First-principles data

## Pd$_{12}$InBi$_3$ (P4/mmm, tetragonal)
DFT (r2SCAN) results
volume: 16.9 Å³/atom

## CoGe (Pm$\bar{3}$m, cubic)
DFT (r2SCAN) results
volume: 12.2 Å³/atom